DFT results

A neutral missing Ca atom in monoclinic CaMgRh2Ge2 (C2/m) (supercell size: 24 atoms) was studied in r2SCAN-L, where its density of states within about 0.4 eV of the Fermi level equals 0.473 states/eV per atom.